Compound; Case; Functional; Remark; Result
the reaction Al(CH3CH(CH2)CH3)3Br* → Al(CH3CH(CH2)CH3)3* + Br* on Al/Sc-terminated Al3Sc(111); -; rev-vdW-DF2; this method puts whole depositions too far uphill; reaction energy (each species adsorbed separately) -0.36 eV
amorphous In-Ga-Zn oxide (In:Ga:Zn = 3:1:1); mean spectrum of 8 random O atoms, defect-free, quenched sample 4, 1 eV broadening, energy scale calibrated to ZnO's measured peak; LAK with a full core hole on r2SCAN geometries; "not checked against measurements; a learned potential made the glass"; "peak cross-section of the O K-edge absorption (1st of 2 peaks) 0.88 Mb; peak cross-section of the O K-edge absorption (2nd of 2 peaks) 0.84 Mb"
strontium-doped ZrO2, antipolar orthorhombic phase (Pbca), 3.12% of cation sites doped, 1.56% of oxygen sites vacant as compensation; coherent with the (001) plane of the polar phase at +3% biaxial strain, in its own most stable orientation, one SQS supercell (Zr31SrO63); r2SCAN+rVV10; -; "mean Bader charge of Sr 1.61 e; mean Bader charge of Zr 2.68 e; mean Bader charge of O -1.35 e"
H-free amorphous silicon oxycarbide with 9 at.% C (Si42C10O64 model); reaction Si-O + HCl → Si-Cl + H-O of one molecule with one Si-O bond, at one 1.68 Å bond picked for a low product, with the attacked Si bonded to 3 O and 1 C, and the leaving O to 2 Si at an angle of 125° to the bond, at the transition state; r2SCAN+rVV10; the glass is a bond-switching model; "imaginary wavenumber with the rest of the glass held still 221 cm-1; distance from the attacked Si to the leaving O 1.87 Å; distance from the attacked Si to the molecule's Cl 2.73 Å; distance from the molecule's Cl to the transferred H 1.60 Å; distance from the leaving O to the transferred H 1.15 Å"
the gas-phase dissociation AlBr2⁺ → AlBr⁺ + Br; -; ωB97M-V//ωB97X-D3(BJ); not checked against measurements; dissociation energy at 0 K 3.74 eV
the reaction MoO2(NH)Br2* → MoO2(HBr)NBr* on Mo/N-terminated β-Mo2N(001); -; r2SCAN+rVV10//rev-vdW-DF2; this method puts whole depositions too far uphill; reaction energy (each species adsorbed separately) 1.44 eV
gas-phase reaction Zn(NEt2)2 + H2S → Zn(NEt2)(SH) + HNEt2; -; CCSD(T)//PBE0-D3(BJ); "not checked against measurements; the reactants first form a complex; the barrier from the reactants' complex may be much higher"; activation enthalpy at 298 K (one step, from separated reactants) -5.3 kJ/mol
a free-standing (001) film of 2 cation layers cut from polar orthorhombic (Pca21) HfO2; polar axis c, with 2 H2O taken up on each face and 1 × (H⁺ taken off on the positive face and H⁺ added on the negative face) per 26 Å² cell; r2SCAN+rVV10; not checked against measurements; "mean bond length of H2O bound to 1 cation (at the polarization's negative face) 2.27 Å; mean Bader charge of H2O bound to 1 cation (at the polarization's negative face) 0.00 e"